crystal	symmetry	case	method	remark	quadrupole coupling eQVzz/h of ⁹³Nb [MHz]
monoclinic HfO2	P21/c	Nb on Hf's site next to interstitial H, charge -1, spin 1/2, about C1 symmetry, nucleus: Nb with 1 H at 1.76 Å and 7 O at 2.08 to 2.32 Å, part of the defect and with the most spin	DD-PBE0 on HSE06 geometries	not checked against measurements	-45.9